First-principles data

Ba4Sr3MgGe4 in Pm / MVS / calculated min. direct gap: 0.560 eV
SeO3 in P-421c, 4 GPa / DD-RSH-CAM / calculated min. direct gap: 6.230 eV
GaAlAs2 in P-4m2, +5.4% shear strain between [100] and [001] / AM05 / calculated min. direct gap: 0.834 eV
Mg2Pb2P3As in C2, on the lattice of Mg2Sn2P3As / SCAN0 / calculated min. direct gap: 1.949 eV
chalcopyrite CdSiAs2, under uniaxial strain of +1% in the [001] direction / GGA-PBEsol / calculated min. direct gap: 0.596 eV; vs observed: unstrained CdSiAs2 (chalcopyrite, I-42d): band gap = 1.55 eV (298 K, direct)
C2N4O4Se3 in C2/c, at the lattice parameters of C2N4O4S3 / HSE06+D3(BJ) / calculated min. direct gap: 1.755 eV / hole effective mass (harmonic mean over directions): 2.877 m_e
ferrocene (C10H10Fe) in P21/c / HSE06+D3 / calculated min. direct gap: 4.799 eV
BaCaHf2O6 in Fm-3m / DD-PBE0 / calculated min. direct gap: 5.808 eV